{"formula": "InGaZnO4 (amorphous, low density, 5.53 g/cm³)", "case": "O atom (bonded to 3 In and 1 Zn; 3.76 Å from the defect) at an O vacancy holding one H (charge -1; as H on metal; the missing O was bonded to 3 In and 1 Zn; nearest metals In at 1.7 Å, Zn at 2.0 Å, In at 2.5 Å, In at 2.7 Å and In at 2.8 Å)", "xc": "r²SCAN", "remark": "such values missed their lab check; a learned potential made the glass; it may ionize in a larger cell; metals trap two of the electrons, and in HSE06 such forms are almost never as stable as charge +1", "¹⁷O quadrupolar coupling constant C_Q [MHz]": -2.28, "η (EFG)": 0.84}